{"compound": "2H-WTe2", "space_group": "P63/mmc", "method": "rev-vdW-DF2", "frequency of the lowest Γ-point optical mode (negative values denote imaginary frequencies) [cm^-1]": 22.68, "Tr(κL)/3 at 300 K [W/mK]": 15.43, "phonon thermal conductivity perpendicular to the c-axis at 300 K [W/mK]": 21.96, "lattice thermal conductivity κL along c at 300 K [W/mK]": 2.378, "average lattice thermal conductivity of the isotopically pure crystal at 300 K [W/mK]": 15.89}
{"compound": "In2Al4P3Sb3", "space_group": "P3m1", "method": "HSE06 hybrid DFT", "calculated lowest direct band-gap energy E_dir [eV]": 1.055, "hole effective mass (harmonic mean over directions) [m0]": 0.250}
{"compound": "AuIn", "space_group": "P63/mmc", "method": "WC", "ΔEf [eV/atom]": -0.17, "expt.": "AuIn (phase not stated): formation enthalpy -10.8 kcal/mol (298.15 K)"}
{"compound": "K2NaLiSe2", "space_group": "P-4m2", "system": "using the K2NaLiS2 cell parameters", "method": "DFT (PBEsol)", "mean nearest-neighbour distance [angstrom]": 2.840, "average of the 4 shortest interatomic distances from the Se site [angstrom]": 2.692}
{"compound": "Li2HgSiSe2Te2", "space_group": "Fmm2", "method": "DFT (PBEsol)", "mean atomic volume [A^3/atom]": 26.5}
{"compound": "ordered MgTe0.25S0.75", "space_group": "Cm", "method": "r2SCAN meta-GGA", "electron band mass [m0]": 0.28}
{"compound": "MgBi2Te4", "space_group": "R-3m", "method": "r2SCAN+D3(BJ)", "unit-cell parameter a [angstrom]": 4.344, "length of lattice vector c [angstrom]": 41.67, "crystallographic density Dx [g/cm^3]": 6.969, "mean nearest-neighbour distance [angstrom]": 3.012, "shortest Bi nearest-neighbour distance [angstrom]": 3.038, "d_max from Bi to its first coordination shell [angstrom]": 3.277}
{"compound": "Na2SnCl6", "space_group": "P-31m", "method": "SG4", "remark": "doubtful: it includes the strain energy of another functional's geometry", "ΔEf [eV/atom]": -1.27}
{"compound": "CsPdH3", "space_group": "P63/mmc", "method": "DFT-LDA", "ΔEf [eV/atom]": -0.36}
{"compound": "Na3CuAgAuC6", "space_group": "Cm", "method": "GW (G0W0 from PBE)", "calculated band-gap energy [eV]": 2.23}
{"compound": "In5GaS8", "space_group": "I-4", "system": "+1% uniaxial strain along [110]", "method": "r2SCAN meta-GGA", "calculated band-gap energy [eV]": 0.00}
{"compound": "GaAl2Sb3", "space_group": "P3m1", "system": "P = 2 GPa", "method": "r2SCAN meta-GGA", "calculated band-gap energy [eV]": 1.00}